Calculated properties

## Rb8Cs6Si4Te3F24 [R-3m]
r2SCAN meta-GGA results
D_calc: 3.56 g/cm^3
E_compound − E_competing phases: 12 meV per atom
cohesive energy E_c: 4.23 eV/atom

## NiAl3 (nickel trialuminide) [Cmcm]
r2SCAN meta-GGA results
D_calc: 4.02 g/cm^3
E_compound − E_competing phases: 47 meV per atom
cohesive energy E_c: 4.22 eV/atom
total DOS at the Fermi energy: 0.29 per eV per atom
experiment: NiAl3 (Pnma): density 3.957 g/cm³ (X-ray)

## CaAl2O4 [Cmcm]
r2SCAN meta-GGA results
D_calc: 3.96 g/cm^3
E_compound − E_competing phases: 92 meV per atom
cohesive energy E_c: 6.18 eV/atom
experiment: CaAl2O4 (P21/c): density 2.98 g/cm³ (printed as relative density)

## Nb7Ir22Zn7 [C2/m]
r2SCAN meta-GGA results
D_calc: 16.80 g/cm^3
E_compound − E_competing phases: 58 meV per atom
cohesive energy E_c: 6.42 eV/atom

## YGe [Pnma]
DFT (PBEsol) results
D_calc: 6.10 g/cm^3
E_compound − E_competing phases: -47 meV per atom
total DOS at the Fermi energy: 0.45 per eV per atom

## Sc5PS4 [Immm]
r2SCAN meta-GGA results
D_calc: 3.56 g/cm^3
E_compound − E_competing phases: 9 meV per atom
cohesive energy E_c: 5.59 eV/atom
total DOS at the Fermi energy: 0.47 per eV per atom

## rock-salt manganous oxide [Fm-3m]
r2SCAN meta-GGA results
D_calc: 5.48 g/cm^3
E_compound − E_competing phases: 37 meV per atom
cohesive energy E_c: 4.91 eV/atom
experiment: density 5.4 g/cm³ (manganosite), cohesive energy 918.8 kJ/mol, or 4.7614 eV per atom (atomization enthalpy from thermochemical formation enthalpies)

## NH4Mg3AlSi3O10(OH)2 [P21]
r2SCAN meta-GGA results
D_calc: 2.59 g/cm^3
E_compound − E_competing phases: -14 meV per atom
cohesive energy E_c: 5.27 eV/atom

## Hg4Ta13Ti3 [Pmm2]
DFT (PBEsol) results
D_calc: 15.26 g/cm^3
total DOS at the Fermi energy: 1.03 per eV per atom

## KMg6AlGe3O14HF [P-1]
r2SCAN meta-GGA results
D_calc: 3.52 g/cm^3
E_compound − E_competing phases: 21 meV per atom
cohesive energy E_c: 5.14 eV/atom

## PtLa12Ca2Te13 [R-3]
r2SCAN+rVV10 results
D_calc: 6.43 g/cm^3
E_compound − E_competing phases: 7 meV per atom
cohesive energy E_c: 5.16 eV/atom
total DOS at the Fermi energy: 0.56 per eV per atom

## Cr2W3O12 [Pbcn]
r2SCAN meta-GGA results
D_calc: 5.11 g/cm^3
E_compound − E_competing phases: 32 meV per atom
cohesive energy E_c: 6.15 eV/atom

## KCo2O4 [Pmmn]
r2SCAN+U results
D_calc: 4.27 g/cm^3

## Sn2Cu4I [R-3m]
r2SCAN+rVV10 results
D_calc: 7.46 g/cm^3
E_compound − E_competing phases: 189 meV per atom
cohesive energy E_c: 3.49 eV/atom
total DOS at the Fermi energy: 0.39 per eV per atom

## Mo7Sb8S14 [P3]
r2SCAN+rVV10 results
D_calc: 4.92 g/cm^3
E_compound − E_competing phases: 43 meV per atom
cohesive energy E_c: 4.38 eV/atom

## BeMgB8 [Pmn2_1]
r2SCAN meta-GGA results
D_calc: 2.25 g/cm^3
E_compound − E_competing phases: 167 meV per atom
cohesive energy E_c: 5.49 eV/atom
total DOS at the Fermi energy: 0.02 per eV per atom